rev-vdW-DF2 gives an ordered monolayer of the thiol C6H6S (R-SH → RS* + ½ H2, R = phenyl) on bare WC(0001), ending in W (4.55 molecules per nm², 2 per cell) (remark: this kind of calculation missed its lab check; such changes were mostly too negative) a coating-induced work function change of -2.18 eV.
r2SCAN+rVV10 on rev-vdW-DF2 geometries gives an ordered monolayer of the thiol C7H8S (R-SH → RS* + H*, R = benzyl, H* on a surface anion) on uncovered (101̄0) surface of hexagonal wurtzite-type ZnO (2.39 molecules per nm², 2 per cell) (remark: this kind of calculation missed its lab check; such changes were mostly too negative) a vacuum level shift ΔE_vac on coating, excluding band bending of -0.99 eV.
BEEF-vdW on rev-vdW-DF2 geometries gives an ordered monolayer of the alkene C8H8 (Si-H* + R-CH=CH2 → Si-CH2CH2R*, R = phenyl) on H/Si(110) (1 ML, on-top sites) (4.79 molecules per nm², 2 per cell) (remark: this kind of calculation missed its lab check; such changes were mostly too negative) a vacuum level shift ΔE_vac on coating, excluding band bending of -0.56 eV.
rev-vdW-DF2 predicts that an ordered monolayer of the sulfonic acid C10H5F17O3S (R-SO3H → RSO3* + H*, R = 1H,1H,2H,2H-perfluorodecyl, H* on a surface anion) on bare (101̄0) surface of GaN (2.43 molecules per nm², 2 per cell) (remark: this kind of calculation missed its lab check; such changes were mostly too negative) has a vacuum level shift ΔE_vac on coating, excluding band bending of -0.09 eV.
BEEF-vdW on rev-vdW-DF2 geometries gives an ordered monolayer of the phosphonic acid C8H19O3P (R-PO(OH)2 → RPO3H* + ½ H2, R = octyl) on bare (0001)-oriented titanium surface (3.85 molecules per nm², 2 per cell) (remark: this kind of calculation missed its lab check; r2SCAN+rVV10's magnetism here may be an artefact; such changes were mostly too negative; a packing with broken molecules is lower, so the layer may not last; without spin, though the layer may be magnetic) a coating-induced work function change of -1.99 eV.
r2SCAN+rVV10 on rev-vdW-DF2 geometries predicts that an ordered monolayer of the phosphonic acid C8H19O3P (R-PO(OH)2 → RPO3H* + ½ H2, R = octyl) on bare Pd(111) (5.09 molecules per nm², 1 per cell) (remark: this kind of calculation missed its lab check; r2SCAN+rVV10's magnetism here may be an artefact; such changes were mostly too negative) has a coating-induced work function change of -1.53 eV.
rev-vdW-DF2 predicts that an ordered monolayer of the carboxylic acid C9H18O2 (R-COOH → RCOO* + ½ H2, R = octyl) on bare (110) surface of RuAl (3.99 molecules per nm², 1 per cell) (remark: this kind of calculation missed its lab check; r2SCAN+rVV10's magnetism here may be an artefact; such changes were mostly too negative) has a coating-induced work function change of -1.45 eV.
rev-vdW-DF2 gives an ordered monolayer of the sulfonic acid C8H18O3S (R-SO3H → RSO3* + H*, R = octyl, H* on a surface anion) on uncoated beta-Ga₂O₃(010) (4.37 molecules per nm², 3 per cell) (remark: this kind of calculation missed its lab check; such changes were mostly too negative) a vacuum level shift ΔE_vac on coating, excluding band bending of -1.21 eV.
optB88-vdW on rev-vdW-DF2 geometries gives an ordered monolayer of the phosphonic acid C11H23O3P (R-PO(OH)2 → RPO3H* + ½ H2, R = undec-10-enyl) on bare (100) surface of TiN (4.48 molecules per nm², 2 per cell) (remark: this kind of calculation missed its lab check; such changes were mostly too negative; noisy by about 0.05 eV) a coating-induced work function change of 0.74 eV.
rev-vdW-DF2 gives an ordered monolayer of the carboxylic acid C12H25NO2 (R-COOH → RCOO* + ½ H2, R = 11-aminoundecyl) on bare Ta(110) (3.72 molecules per nm², 2 per cell) (remark: this kind of calculation missed its lab check; such changes were mostly too negative; a carboxylate has bent over, and binds through its carbon too) a coating-induced work function change of -1.33 eV.
optB88-vdW on rev-vdW-DF2 geometries gives an ordered monolayer of the alcohol C10H5F17O (R-OH → RO* + ½ H2, R = 1H,1H,2H,2H-perfluorodecyl) on bare (111)-oriented gold surface (2.29 molecules per nm², 1 per cell) (remark: this kind of calculation missed its lab check; such changes were mostly too negative; noisy by about 0.05 eV; without the herringbone reconstruction) a coating-induced work function change of 0.41 eV.
BEEF-vdW on rev-vdW-DF2 geometries predicts that an ordered monolayer of the phosphonic acid C8H19O3P (R-PO(OH)2 → RPO3H* + H*, R = octyl, H* on a surface anion) on adsorbate-free hexagonal-phase La₂O₃(0001) (2.99 molecules per nm², 2 per cell) (remark: this kind of calculation missed its lab check; such changes were mostly too negative; protons moved, so the layer isn't quite the equation's product; includes a rearrangement of the surface) has a vacuum level shift ΔE_vac on coating, excluding band bending of -0.32 eV.
BEEF-vdW on rev-vdW-DF2 geometries gives an ordered monolayer of the carboxylic acid C13H10O2 (R-COOH → RCOO* + H*, R = biphenyl-4-yl, H* on a surface anion) on bare (101̄0) surface of AlN (4.32 molecules per nm², 2 per cell) (remark: this kind of calculation missed its lab check; such changes were mostly too negative) a vacuum level shift ΔE_vac on coating, excluding band bending of -1.28 eV.
BEEF-vdW on rev-vdW-DF2 geometries gives an ordered monolayer of the carboxylic acid C13H10O2 (R-COOH → RCOO* + ½ H2, R = biphenyl-4-yl) on bare NiAl(110) (4.33 molecules per nm², 2 per cell) (remark: this kind of calculation missed its lab check; such changes were mostly too negative) a coating-induced work function change of -1.98 eV.
BEEF-vdW on rev-vdW-DF2 geometries predicts that an ordered monolayer of the carboxylic acid C9H18O2 (R-COOH → RCOO* + ½ H2, R = octyl) on theta-TaN(0001) terminated by Ta (5.38 molecules per nm², 2 per cell) (remark: this kind of calculation missed its lab check; such changes were mostly too negative; a carboxylate has bent over, and binds through its carbon too) has a coating-induced work function change of -1.59 eV.
optB88-vdW on rev-vdW-DF2 geometries gives an ordered monolayer of the sulfonic acid C12H26O3S (R-SO3H → RSO3* + ½ H2, R = dodecyl) on bare Ir(111) (3.93 molecules per nm², 1 per cell) (remark: this kind of calculation missed its lab check; such changes were mostly too negative; noisy by about 0.05 eV) a coating-induced work function change of -0.38 eV.
BEEF-vdW on rev-vdW-DF2 geometries predicts that an ordered monolayer of the carboxylic acid C11H5F17O2 (R-COOH → RCOO* + ½ H2, R = 1H,1H,2H,2H-perfluorodecyl) on bare (111)-oriented silver surface (3.47 molecules per nm², 1 per cell) (remark: this kind of calculation missed its lab check; such changes were mostly too negative) has a coating-induced work function change of 1.72 eV.
r2SCAN+rVV10 on rev-vdW-DF2 geometries gives an ordered monolayer of the amine C18H39N (R-NH2 → RNH2*, R = octadecyl) on bare (111)-oriented aluminum surface (3.63 molecules per nm², 1 per cell) (remark: this kind of calculation missed its lab check; such changes were mostly too negative; a thicker slab binds a little more weakly) a coating-induced work function change of -2.50 eV.
r2SCAN+rVV10 on rev-vdW-DF2 geometries predicts that an ordered monolayer of the aminosilane C10H12F5NSi (O-H* + R-SiMe2(NMe2) → O-SiMe2R* + HNMe2, R = pentafluorophenyl) on (0001) plane of low quartz (α-SiO₂) with a silanol number of 9.7 OH/nm² (all geminal) (1.95 molecules per nm², 2 per cell) (remark: this kind of calculation missed its lab check; such changes were mostly too negative) has a vacuum level shift ΔE_vac on coating, excluding band bending of -0.17 eV.
r2SCAN+rVV10 on rev-vdW-DF2 geometries gives an ordered monolayer of the silanetriol C18H40O3Si (O-H* + R-Si(OH)3 → O-Si(OH)2R* + H2O, R = octadecyl) on hydroxylated m-HfO₂(1̄11) (terminal OH: 2.3 per nm², bridging OH: 2.3 per nm²) (4.58 molecules per nm², 2 per cell) (remark: this kind of calculation missed its lab check; such changes were mostly too negative; the silanes aren't cross-linked) a vacuum level shift ΔE_vac on coating, excluding band bending of 0.01 eV.
r2SCAN+rVV10 on rev-vdW-DF2 geometries predicts that an ordered monolayer of the thiol C6H5F9S (R-SH → RS* + ½ H2, R = 1H,1H,2H,2H-perfluorohexyl) on bare Co(0001) (2.72 molecules per nm², 1 per cell) (remark: this kind of calculation missed its lab check; such changes were mostly too negative) has a coating-induced work function change of -0.93 eV.
rev-vdW-DF2 predicts that an ordered monolayer of the carboxylic acid C7H5F9O2 (R-COOH → RCOO* + ½ H2, R = 1H,1H,2H,2H-perfluorohexyl) on bare (0001)-oriented ruthenium surface (2.27 molecules per nm², 1 per cell) (remark: this kind of calculation missed its lab check; such changes were mostly too negative) has a coating-induced work function change of -0.74 eV.
rev-vdW-DF2 gives an ordered monolayer of the phosphonic acid C18H39O3P (R-PO(OH)2 → RPO3H* + ½ H2, R = octadecyl) on bare W(110) (4.04 molecules per nm², 2 per cell) (remark: this kind of calculation missed its lab check; such changes were mostly too negative) a coating-induced work function change of -2.67 eV.